(001) CdO surface (space group Fm-3m, cubic), 4.7 Å film; r²SCAN; mean distance to the nearest neighbour: 2.337 Å; distance between the film's outermost nuclei: 2.360 Å; shortest distance between two atoms: 2.337 Å
(111) Al₃Co surface (space group Pm-3m, cubic), 4.3 Å film; LDA; mean distance to the nearest neighbour: 2.536 Å; distance between the film's outermost nuclei: 2.316 Å; shortest distance between two atoms: 2.536 Å
(100) NbNiAl₂ surface (space group I-4m2, tetragonal), 5.7 Å film; PBE; mean distance to the nearest neighbour: 2.610 Å; distance between the film's outermost nuclei: 3.982 Å; shortest distance between two atoms: 2.566 Å
BAs (space group P63/mmc), sheet, 2 layers; rev-vdW-DF2; mean distance to the nearest neighbour: 1.956 Å; height between the outermost atoms: 3.713 Å; mean spacing of the layers: 3.710 Å
(001) WMo surface (space group P2₁/m, monoclinic), 5.1 Å film; PBEsol; mean distance to the nearest neighbour: 2.482 Å; distance between the film's outermost nuclei: 3.454 Å; shortest distance between two atoms: 2.482 Å
(001) MoP₄ surface (space group C2/c, monoclinic), 11.0 Å film; PBE; mean distance to the nearest neighbour: 2.239 Å; distance between the film's outermost nuclei: 9.255 Å; shortest distance between two atoms: 2.204 Å
(100) FeSnAs surface (space group Pmn2₁, orthorhombic), 6.0 Å film; PBEsol (remark: doubtful); mean distance to the nearest neighbour: 2.300 Å; distance between the film's outermost nuclei: 4.241 Å; shortest distance between two atoms: 2.176 Å
(111) vacancy-ordered double perovskite Cs₂SnBr₆ surface, 12.5 Å film; PBEsol; mean distance to the nearest neighbour: 2.871 Å; distance between the film's outermost nuclei: 9.273 Å; shortest distance between two atoms: 2.614 Å
(010) NiAl₃ surface (space group C2/m, monoclinic), 4.2 Å film; PBEsol; mean distance to the nearest neighbour: 2.590 Å; distance between the film's outermost nuclei: 3.009 Å; shortest distance between two atoms: 2.436 Å
(11-20) Nb₂CSb MAX phase surface, 8.3 Å film; r²SCAN; mean distance to the nearest neighbour: 2.322 Å; distance between the film's outermost nuclei: 7.567 Å; shortest distance between two atoms: 2.096 Å
(010) SiGe₂N₄ surface (space group P2₁/m, monoclinic), 6.0 Å film; PBEsol; mean distance to the nearest neighbour: 1.737 Å; distance between the film's outermost nuclei: 5.128 Å; shortest distance between two atoms: 1.634 Å
(10-10) LiC₆ surface (space group P6/mmm, hexagonal), 3.7 Å film; PBEsol; mean distance to the nearest neighbour: 1.465 Å; distance between the film's outermost nuclei: 2.353 Å; shortest distance between two atoms: 1.289 Å
(101) LaMn₂Si₂ surface (space group I4/mmm, tetragonal), 3.8 Å film; PBE; mean distance to the nearest neighbour: 2.497 Å; distance between the film's outermost nuclei: 2.796 Å; shortest distance between two atoms: 2.347 Å
chalcopyrite CuInSe2 (space group I-42d), (110) surface, 8.2 Å film; PBEsol; mean distance to the nearest neighbour: 2.403 Å; distance between the film's outermost nuclei: 6.649 Å; shortest distance between two atoms: 2.307 Å
(110) rutile-type SiO₂ surface, 8.8 Å film; LDA; mean distance to the nearest neighbour: 1.726 Å; distance between the film's outermost nuclei: 8.210 Å; shortest distance between two atoms: 1.668 Å
WSSe (space group P-3m1, trigonal), two-dimensional crystal, 3 layers; PBE+D3(BJ); mean distance to the nearest neighbour: 2.454 Å; height between the outermost atoms: 15.76 Å; mean spacing of the layers: 6.248 Å
GaAl4N5 (space group C2/m), (100) surface, 12.6 Å film; PBE; mean distance to the nearest neighbour: 1.940 Å; distance between the film's outermost nuclei: 11.68 Å; shortest distance between two atoms: 1.821 Å
Zr3HfSe8 (space group Pmm2), sheet, 2 layers; PBE+D3(BJ); mean distance to the nearest neighbour: 2.596 Å; height between the outermost atoms: 13.80 Å; mean spacing of the layers: 7.797 Å
(100) NbTiO₄ surface (space group Cmmm, orthorhombic), 13.4 Å film; PBE; mean distance to the nearest neighbour: 1.920 Å; distance between the film's outermost nuclei: 12.92 Å; shortest distance between two atoms: 1.822 Å
(010) Ga₃Sb₂P surface (space group Imm2, orthorhombic), 6.2 Å film; r²SCAN; mean distance to the nearest neighbour: 2.475 Å; distance between the film's outermost nuclei: 4.705 Å; shortest distance between two atoms: 2.377 Å
(100) VReSi₄ surface (space group C2/m, monoclinic), 7.7 Å film; PBE; mean distance to the nearest neighbour: 2.526 Å; distance between the film's outermost nuclei: 6.381 Å; shortest distance between two atoms: 2.508 Å
PdSi, film with its surfaces parallel to the (100) planes, about 11 Å thick, with Ge for the outermost Si; PBE; mean distance to the nearest neighbour: 2.467 Å; height between the outermost atoms: 10.64 Å; distance from a replaced site to the nearest atom of the rest of the film: 2.571 Å
(100) orthorhombic IrSi surface, 11.1 Å film; PBEsol; mean distance to the nearest neighbour: 2.387 Å; distance between the film's outermost nuclei: 9.976 Å; shortest distance between two atoms: 2.355 Å
InGaBAs3 (space group P3m1), (11-20) surface, 7.9 Å film; PBE; mean distance to the nearest neighbour: 2.292 Å; distance between the film's outermost nuclei: 6.960 Å; shortest distance between two atoms: 2.043 Å